{"formula": "Cu2Al3", "sg": "P-3m1, no. 164", "case": "rearranged defect that replaces one Cu with Cl", "xc": "DFT-r2SCAN", "distance from the Cl defect atom to the nearest Cu site of the perfect lattice [Å]": 1.35}